BaAl4O7 [Pnma], (010) surface, ending in Al over 2 O, from the bulk band edges
functional: r2SCAN
EA: 2.21 eV